Computed values

According to transition-state theory on rev-vdW-DF2 on r²SCAN+rVV10 geometries, one F atom on free-standing monolayer h-BN with a four-atom hole (one N and its three neighbours) (remark: not checked against measurements; bonds of the sheet break open; a lower site may be missing; only between two bound sites, not for getting free; leaving the opening costs more; rough, by a factor of ten or more; no tunnelling) has a log10 of the rate of crossing the barrier through the sheet in s⁻¹ (from where it lands, 25 °C) of 1.7 and a log10 of the rate of crossing the barrier through the sheet in s⁻¹ (from where it lands, 400 °C) of 7.8.
At the transition-state theory on r²SCAN+rVV10 level, one Br atom on free-standing monolayer 1H-WSe₂ with two Se vacancies, one in each face and as close as they can be (remark: not checked against measurements; bonds of the sheet break open; new bonds form within the sheet; an electronic state is unsure; the atom probably desorbs more easily than it passes; rough, by a factor of ten or more; no tunnelling) shows a log10 of the rate of crossing the barrier through the sheet in s⁻¹ (from where it lands, 25 °C) of -40.7, a log10 of the prefactor for crossing the barrier through the sheet in s⁻¹ (from where it lands, 25 °C) of 12.4, a log10 of the rate of crossing the barrier through the sheet in s⁻¹ (from where it lands, 400 °C) of -11.1 and a log10 of the prefactor for crossing the barrier through the sheet in s⁻¹ (from where it lands, 400 °C) of 12.4.
According to transition-state theory on rev-vdW-DF2 on r²SCAN+rVV10 geometries, one B atom on free-standing monolayer 1H-WS₂ with two S vacancies, one in each face and as close as they can be (remark: not checked against measurements; bonds of the sheet break open; only between two bound sites, not for getting free; leaving the opening costs more; rough, by a factor of ten or more; no tunnelling) has a log10 of the rate of crossing the barrier through the sheet in s⁻¹ (from where it lands, 25 °C) of -0.7 and a log10 of the rate of crossing the barrier through the sheet in s⁻¹ (from where it lands, 400 °C) of 6.9.
According to transition-state theory on HSE06-D3(BJ) on r²SCAN+rVV10 geometries, one Se atom on free-standing monolayer h-BN with a four-atom hole (one B and its three neighbours) (remark: not checked against measurements; bonds of the sheet break open; only between two bound sites, not for getting free; leaving the opening costs more; rough, by a factor of ten or more; no tunnelling) has a log10 of the rate of crossing the barrier through the sheet in s⁻¹ (from where it lands, 25 °C) of -2.4 and a log10 of the rate of crossing the barrier through the sheet in s⁻¹ (from where it lands, 400 °C) of 5.8.
According to transition-state theory on rev-vdW-DF2 on r²SCAN+rVV10 geometries, one Br guest atom on free-standing monolayer 1H-MoS₂ in which one S of the top face is swapped for O (remark: not checked against measurements; bonds of the sheet break open; new bonds form within the sheet; the atom probably desorbs more easily than it passes; rough, by a factor of ten or more; no tunnelling) has a log10 of the rate of crossing the barrier through the sheet in s⁻¹ (from where it lands from above, 25 °C) of -124.2 and a log10 of the rate of crossing the barrier through the sheet in s⁻¹ (from where it lands from above, 400 °C) of -48.9.
According to transition-state theory on RPBE-D3(0) on r²SCAN+rVV10 geometries, one S atom on free-standing monolayer h-BN with a Stone-Wales defect (the relaxed defect's two sides differ, and one is called the upper) (remark: not checked against measurements; bonds of the sheet break open; new bonds form within the sheet; leaves out a step that changes one of the sheet's bonds; the atom heals the defect; only between two bound sites, not for getting free; rough, by a factor of ten or more; no tunnelling) has a log10 of the rate of crossing the barrier through the sheet in s⁻¹ (from where it lands from above, 25 °C) of -26.7 and a log10 of the rate of crossing the barrier through the sheet in s⁻¹ (from where it lands from above, 400 °C) of -4.9.